Computed values

With PBEsol+DMFT, we obtain for MnPt₇ (I4/mmm) (under uniaxial strain of +2.25% in the [001] direction, other dimensions fixed) a largest lasting moment of a d shell in the paramagnet of 4.191 μB and a largest instantaneous moment of a d shell of 4.268 μB. Calculations on RbRuO2 (C2/c) (at 1.5 GPa) with PBEsol+DMFT yield a largest lasting moment of a d shell in the paramagnet of 0.825 μB and a largest instantaneous moment of a d shell of 1.684 μB. With PBEsol+DMFT, we obtain for FeMg₆Ge₂ (P-62m) a largest lasting moment of a d shell in the paramagnet of 1.378 μB, a largest instantaneous moment of a d shell of 1.946 μB and a mass enhancement of the quasiparticles of 3.167. Calculations on Rh3Ir (P63/mmc) (on the lattice of Rh3Co) with PBEsol+DMFT yield a largest lasting moment of a d shell in the paramagnet of 0.131 μB, a largest instantaneous moment of a d shell of 1.298 μB and a mass enhancement of the quasiparticles of 1.151. With PBEsol+DMFT, we obtain for Hf₃TiO₂ (C2/m) a largest lasting moment of a d shell in the paramagnet of 0.083 μB, a largest instantaneous moment of a d shell of 1.523 μB and a mass enhancement of the quasiparticles of 1.078. Calculations on Hf₄MoS₈Te₂ (P3m1) with PBEsol+DMFT yield a largest lasting moment of a d shell in the paramagnet of 0.416 μB, a largest instantaneous moment of a d shell of 1.958 μB and a mass enhancement of the quasiparticles of 1.148. With PBEsol+DMFT, we obtain for HfTiO4 (Pm) (on the lattice of HfZrO4) a largest lasting moment of a d shell in the paramagnet of 0.000 μB and a largest instantaneous moment of a d shell of 1.155 μB. Calculations on Ru₄FeAl₃ (P4/mmm) (-0.75% [001] uniaxial strain) with PBEsol+DMFT yield a largest lasting moment of a d shell in the paramagnet of 2.296 μB, a largest instantaneous moment of a d shell of 2.616 μB and a mass enhancement of the quasiparticles of 1.621. Calculations on HfZr2TiN4 (C2) with PBEsol+DMFT yield a largest lasting moment of a d shell in the paramagnet of 0.149 μB, a largest instantaneous moment of a d shell of 1.450 μB and a mass enhancement of the quasiparticles of 1.109. Calculations on V4FeTe4 (I4/m) with PBEsol+DMFT yield a largest lasting moment of a d shell in the paramagnet of 1.871 μB and a largest instantaneous moment of a d shell of 2.282 μB. With PBEsol+DMFT, we obtain for Mn2TiS4 (Cm) a largest lasting moment of a d shell in the paramagnet of 4.338 μB and a largest instantaneous moment of a d shell of 4.402 μB. With PBEsol+DMFT, we obtain for Cu2TiS3 (Cc) (on the lattice of Cu2SnS3) a largest lasting moment of a d shell in the paramagnet of 0.061 μB and a largest instantaneous moment of a d shell of 1.487 μB. With PBEsol+DMFT, we obtain for W2VSe4Te2 (P3m1) (-2% biaxial strain in the (0001) plane) a largest lasting moment of a d shell in the paramagnet of 0.924 μB, a largest instantaneous moment of a d shell of 2.098 μB and a mass enhancement of the quasiparticles of 1.646. Calculations on HfNbS4 (P-3m1) with PBEsol+DMFT yield a largest lasting moment of a d shell in the paramagnet of 0.230 μB, a largest instantaneous moment of a d shell of 1.683 μB and a mass enhancement of the quasiparticles of 1.165. With PBEsol+DMFT, we obtain for Zr3TiS8 (P-43m) a largest lasting moment of a d shell in the paramagnet of 0.036 μB and a largest instantaneous moment of a d shell of 1.397 μB. Calculations on inverse trirutile WV₂O₆ (under uniaxial strain of +1.5% in the [100] direction, other dimensions fixed) with PBEsol+DMFT yield a largest lasting moment of a d shell in the paramagnet of 1.910 μB and a largest instantaneous moment of a d shell of 2.151 μB.